- luzonite-type AlGa<sub>3</sub>As<sub>4</sub>: r2SCAN+rVV10 magnetic moment per atom 0.0 Bohr magnetons per atom
- Ru2TaWO8 (space group Imm2), neutral O vacancy: r2SCAN vacancy-induced change in total magnetic moment -0.01 Bohr magnetons
- LiGa2Al3O8 (space group P4332), neutral O vacancy, O-rich: r2SCAN E<sub>f</sub> 5.8 eV
- orthorhombic Zr<sub>2</sub>CN<sub>4</sub> (space group Immm, No. 71): r2SCAN enthalpy of formation -1.3 eV per atom
- NbCo5 (space group P4/mmm), (100) surface: r2SCAN surface formation energy 2.5 J/m2
- trigonal AlTlTeO<sub>6</sub> (space group P321, No. 150): r2SCAN volume per atom 11 Å3/atom
- tetragonal YCsTe<sub>4</sub> (space group P4/nmm, No. 129): r2SCAN+rVV10 volume per atom 35 Å3/atom
- Mo3Pt2N (space group P4132): r2SCAN magnetic moment per atom 0.0 Bohr magnetons per atom